Formula & Symmetry & Theory & Result \\
\hline
LiMn2Ti3O8 & C2/m & DFT-r2SCAN & heat of formation -2.72 eV per atom \\
tetragonal ordered Cs$_{0.8}$Rb$_{0.2}$I & I4/m & DFT-r2SCAN & ρ 3.62 g/cm³; E$_{compound}$ − E$_{competing}$ phases 7 meV per atom; atomization energy per atom 2.74 eV per atom \\